First-principles data

We ran r2SCAN+rVV10 on PaRbS2 (R-3m) and found that its total magnetic moment per atom is 0.00 μB/atom.
We ran r2SCAN+U on AgCrF6Sr (P21/c) and found that its zz component of the Cr electric-field-gradient tensor in its principal axis system is -0.44 ×10²¹ V/m², its (Vxx − Vyy)/Vzz at the Cr site is 0.81, its absolute value of eQV_zz/h at the chromium nucleus is 1.58 MHz and its Cr NQR frequency ν_NQR (highest line) is 0.873 MHz.
When CLiO4V (P21/c) is calculated with r2SCAN+U, the μ0M is 0.35 T.
When As4Pd4Y3 (Immm) is calculated with r2SCAN meta-GGA, the elastic tensor component C44 is 53.3 GPa, the elastic tensor component C55 is 42.5 GPa and the elastic tensor component C66 is 68.6 GPa.
When Mg5Pd2Sc4 (P2/m) is calculated with r2SCAN meta-GGA, the CIE 1976 lightness is 80, the CIELAB a* (+ red, − green) is 1, the color parameter b* is 6 and the C*ab is 6.
We ran r2SCAN meta-GGA on GaMg2 (Pnma) and found that its Bader partial charge averaged over Mg sites is 1.45 e and its Bader partial charge averaged over Ga sites is -2.89 e.
We ran r2SCAN meta-GGA on Ca2GaGe4Zn3 (P-4m2) and found that its real dielectric function ε1(633 nm) is 7.1 and its imaginary part of the dielectric function at 633 nm is 25.
We ran r2SCAN meta-GGA on IrMg4Y9 (P63/mmc) and found that its total spin moment M_spin with spin–orbit coupling (SOC) is 1.03 μB per formula unit.
We ran r2SCAN meta-GGA on Al6Ga12Zn (R-3) and found that its Zn 3d partial density of states at the Fermi level per eV per Zn atom is 0.015, its Ga 4s partial density of states at the Fermi level per eV per Ga atom is 0.11, its Ga 4p partial density of states at the Fermi level per eV per Ga atom is 0.25 and its Al 3p partial density of states at the Fermi level per eV per Al atom is 0.22.
We ran r2SCAN+rVV10 on Ba2InO (Cmcm) and found that its 2p orbital population per O atom (occupied states) is 5.3 and its band center ε_2p − EF of occupied O states is -4.03 eV.
We ran r2SCAN meta-GGA on MoSb2Se (P21/c) and found that its Bader partial charge averaged over Mo sites is 0.73 e, its Bader partial charge averaged over Sb sites is -0.06 e and its Bader partial charge averaged over Se sites is -0.62 e.
When Hf2NSn2Y2 (I4/mmm) is calculated with r2SCAN meta-GGA, the ΔHf is -1.06 eV per atom.
We ran r2SCAN meta-GGA on TiTa3Co2 (Fmm2) and found that its ΔHf is -0.17 eV per atom.
We ran r2SCAN meta-GGA on Ga6VY2 (P-3m1) and found that its Y 4d partial density of states at the Fermi level per eV per Y atom is 0.38, its V 3d partial density of states at the Fermi level per eV per V atom is 0.95, its Ga 4s partial density of states at the Fermi level per eV per Ga atom is 0.028 and its Ga 4p partial density of states at the Fermi level per eV per Ga atom is 0.19.
We ran r2SCAN+U on Ba3CeNi2O8 (P-3m1) and found that its calculated smallest direct gap is 1.84 eV.
We ran r2SCAN meta-GGA on RhTaV (P4mm) and found that its unscreened intraband plasma energy is 4.24 eV, its minimum Drude plasma frequency over polarization directions is 2.08 eV, its position of the lowest plasmon resonance is 10.29 eV, its plasmonic FOM (−Re ε/Im ε) at 633 nm is 0.09, its solar-weighted absorptance of an optically thick sample is 37 % and its T_lum (film thickness 10 nm) is 17 %.
We ran r2SCAN meta-GGA on Hf2ON2 (P1) and found that its electron mass 20° off the [10−1] direction is 0.71 m0, its mn* at 16° to the bc-plane normal is 0.76 m0 and its me* at 13° from b is 0.79 m0.
We ran r2SCAN meta-GGA on Dy6Mn23 (Fm-3m) (remark: metallic, and in good metals electrons carry most of the heat) and found that its Pugh ratio (K/G) is 1.14, its longitudinal speed of sound is 4.53 km s⁻¹, its shear sound velocity is 2.88 km s⁻¹, its average acoustic velocity is 3.17 km s⁻¹, its T_Debye is 362 K and its minimum lattice thermal conductivity κ_min is 0.84 W/m·K.
We ran HSE06 hybrid DFT on C3H7MnNO7 (P212121) and found that its calculated smallest direct gap is 4.93 eV.
We ran r2SCAN meta-GGA on Ni9TiZn2 (P4/mmm) and found that its Bader partial charge averaged over Ti sites is 1.45 e, its Bader partial charge averaged over Ni sites is -0.23 e and its Bader partial charge averaged over Zn sites is 0.31 e.
We ran r2SCAN meta-GGA on AuSc (P21/m) and found that its Sc 3d partial density of states at the Fermi level per eV per Sc atom is 0.90 and its Au 5d partial density of states at the Fermi level per eV per Au atom is 0.048.
We ran r2SCAN+rVV10 on NH4La(C2O4)2 (P21/c) and found that its conduction-band effective mass at 2° from the a axis is 1.5 m0, its electron effective mass at 2° from the normal to the ab plane is 10 m0 and its electron effective mass me* along the b direction is 30 m0.
When Sr4P2Te (Fd-3m) is calculated with r2SCAN+rVV10, the calculated band-gap energy is 1.66 eV.
When HO6P2Tl (P-1) is calculated with r2SCAN meta-GGA, the average Bader volume of Tl is 33.1 Å^3, the average Bader volume of H is 1.2 Å^3, the average Bader volume of P is 2.9 Å^3 and the average Bader volume of O is 17.3 Å^3.